Computed values

We ran HSE06-D3(BJ)//r2SCAN+rVV10 on the etch step (*O)3SiCl + HF(g) + H2O(g) → (*O)2SiClF + *OH + H2O(g) (HF breaking the Si-O back bond, with H2O as the proton's relay) on low-cristobalite SiO2(101) carrying 4.9 single silanol (≡Si–OH) sites per nm² (1.63 nm² cell) and found that its vacuum-aligned lowest unoccupied level of the product slab, free of gaseous products is -1.41 eV.